Calculated properties

O-atom transfer RhCl(PF3)2(g) + N2O(g) → RhOCl(PF3)2(g) + N2(g) by ωB97X-D3(BJ) => transition-state entropy at 298 K and 1 bar (relative to the separated reactants, triplet path) -130.0 J/(mol K), zero-point contribution to the transition-state enthalpy (relative to the separated reactants, triplet path) -6.0 kJ/mol
gaseous InH(OEt), name: ethoxohydridoindium by G0W0@ωB97X-D3(BJ)//ωB97X-D3(BJ) (remark: not checked against measurements) => binding energy of the occupied level numbered 13 from the HOMO, degenerate sets counted once 23.5 eV, binding energy of the occupied level numbered 14 from the HOMO, degenerate sets counted once 24.6 eV, binding energy of the occupied level numbered 15 from the HOMO, degenerate sets counted once 24.7 eV, binding energy of the occupied level numbered 16 from the HOMO, degenerate sets counted once 29.6 eV